Calculated properties

Formula	Space group	System	experiment	Theory	Result
LuScNb2O8	#119	on the lattice of LuScV2O8	-	LDA	calculated energy gap 3.6 eV
TaSi	#187	on the lattice of TaAs	-	vdW-DF3-opt2	D(E) averaged from about 0.2 eV below to about 0.2 eV above E_F 1.129 states/eV per atom; Fermi-surface average of v_F 2.841 10⁵ m/s
Hf2Ti2C	#164	-	-	HSE06	compression modulus 132 GPa
Co3Cu	P4/mmm	-	-	LDA	magnetic moment 1.1 μB per atom
barium triselenide (BaSe3)	#12	-	BaSe3 (BaS3 type, P-421m): density 5.52 g/cm³ (X-ray powder diffraction)	r²SCAN	ρ 5.254 g/cc; average nearest-neighbor distance ⟨d_NN⟩ 2.828 angstrom; a 10.51 angstrom; length of lattice vector b 5.094 angstrom; lattice parameter c 4.502 angstrom; conventional unit cell angle β 101.0 °
Zr3Sc2Zn	P4/mmm	-	-	PET-OMat-S (machine-learned potential)	formation energy -0.1 eV atom⁻¹
Ag2AlInO4	#12	-	-	LDA (VWN)	calculated energy gap 0.9 eV
silver metaborate (AgBO2)	#15	-	-	MGGAC	average electron effective mass 0.69 m_0